Computed values

According to SevenNet-l3i5 (machine-learned potential), intermetallic FeCoPt₅ in R3m, rhombohedral (uniaxially strained by +1.5% along [0001]) has a volume of 14.6 Å³/atom.